Calculations on Pd₉Ge₂Bi (P4/mmm) with r²SCAN yield a states at Fermi level with spin-orbit coupling of 0.30 per eV per atom.
Calculations on AgCuO2 (P2/m) with r2SCAN+U yield a net magnetic moment of 0.00 μB per atom.
Calculations on SnBi₂Tl₂S₆ (P3̄1m) with HSE06 yield a computed band gap of 0.52 eV.
Calculations on Be₂Cs₃F₈ (R3̄m) with r²SCAN yield a nearest neighbours (Be–F) of 1.55 Å and a nearest neighbours (Cs–F) of 3.03 Å.
With r²SCAN, we obtain for La5Ga2 (C2/c) a volume of 33.2 Å³ per atom.
Calculations on Na2SrCeO4 (P2/m) with r²SCAN yield a hole mass (at 5° from [10−1]) of 1.6 m_e, a hole mass (at 2° from [101]) of 8.0 m_e and a hole mass (along b) of 11 m_e.
With r²SCAN, we obtain for GaV₃CN (P3̄m1) a nearest neighbours (V–C) of 1.99 Å, a nearest neighbours (V–N) of 2.01 Å and a nearest neighbours (V–Ga) of 2.70 Å.
Calculations on Al₃RuTi₂ (P6₃/mmc) with r²SCAN yield a site moments (Ti) of 0.29 μB and a site moments (Ru) of -0.03 μB.
With r²SCAN, we obtain for SnPt₆Hf (P4/mmm) a volume of 16.2 Å³ per atom.
Calculations on CaSb₄O₄(SO₄)₂(OH)₂·2H₂O (C2/c) with r2SCAN+rVV10 yield an elastic constant (C44) of 29.7 GPa, an elastic constant (C55) of 13.2 GPa, an elastic constant (C66) of 13.7 GPa, an elastic constant (C15) of -3.9 GPa, an elastic constant (C25) of -2.9 GPa and an elastic constant (C35) of -6.5 GPa.
With r²SCAN, we obtain for Ga₄CuLa₅ (P4/mmm) a mean Bader charge (La) of 1.20 e, a mean Bader charge (Cu) of -1.13 e and a mean Bader charge (Ga) of -1.21 e.
With r2SCAN+rVV10, we obtain for SnCuBaAs₂ (C2/m) a formation energy of -0.57 eV per atom.